First-principles data

B3LYP-D4/C-PCM run on the fifth transition state in the aqueous cleavage of the Ge-N bond of GeF3-NHGe(OH)3 (a cluster model of the oxidised surface of a nitride of Ge) by H3PO4, 3 further explicit waters, etchant at 1 mol/L, associative path; at this point: Ge-N breaks finished: Ge–N distance to the leaving group = 3.161 Å, imaginary frequency (absolute value) = 41 cm^-1
B3LYP-D4/C-PCM run on second intermediate in the aqueous cleavage of the Ge-N bond of GeF3-NHGe(OH)3 (a cluster model of the oxidised surface of a nitride of Ge) by HF2⁻, 3 further explicit waters, etchant at 1 mol/L, associative path; at this point: adduct finished: Ge–N distance to the leaving group = 1.832 Å, Ge-O bond length (entering group) = 1.799 Å, angle between the newly formed bond and the leaving-group bond = 125 °